According to DFT-r2SCAN, Mg4ZnNi3O8 in P-6m2 has a mean atomic volume of 11.0 Å3/atom. At the DFT-HSE06 level, the (001) surface of TaRh2 in Pnma (8.2 Å film) shows a density of electronic states g(E) within roughly 0.2 eV on either side of the Fermi level of 0.447 states/eV per atom. At the DFT-PBEsol level, the Al2BaSi2 (101) surface in I4/mmm (thickness t = 16.0 Å) shows a density of electronic states g(E) within roughly 0.2 eV on either side of the Fermi level of 0.288 states/eV per atom. At the DFT-HSE06 level, Pd5PtGeSi2 in Amm2 shows a density of electronic states g(E) within roughly 0.4 eV on either side of the Fermi level of 0.173 states/eV per atom. At the DFT-r2SCAN level, In3Cu2Ag7 in Pm shows a length of lattice vector a of 4.976 angstrom, a b of 9.413 angstrom and a cell parameter along the c axis of 5.122 angstrom. At the DFT-PBEsol level, ScY5As3Te3 in Cm shows a density of electronic states g(E) within roughly 0.4 eV on either side of the Fermi level of 0.387 states/eV per atom and a ΔE_mix vs. R-3m Sc2AsTe and R-3m Y2AsTe of 7.971 meV/atom. According to vdW-DF2, O substituting for N in K3N in P63/mcm (1 in 6) has a density of electronic states g(E) within roughly 0.4 eV on either side of the Fermi level of 0.813 states/eV per atom. According to DFT-PBEsol, VHfTi8Ge6 in I-42m has a formation energy from the elements of -0.69 eV/atom. At the TM level, the HgBeS2 (010) surface in Pmn21 (thickness t = 15.3 Å) shows an IP of 5.44 eV. According to DFT-PBEsol, a silver-on-palladium substitution (Ag_Pd) (next to 8 Pd and 4 Ti) in Pd6TiSc in P4/mmm (1 out of 24) (remark: doubtful) has a density of electronic states g(E) within roughly 0.4 eV on either side of the Fermi level of 0.469 states/eV per atom. At the MS1 level, the (001) surface of Ca3FeN3 in Cmcm (12.4 Å film) shows an IP of 2.98 eV. At the HISS level, Te substituting for Zn in Cu2ZnSiS4 in Pmn21 (1 in 4) shows a calculated largest energy gap near the Fermi level of 2.198 eV and a calculated gap between the highest occupied and lowest unoccupied levels of 2.198 eV. In experiments on undoped Cu2ZnSiS4 (orthorhombic, wurtzite-derived, Pmn21), the band gap is 3.04 eV.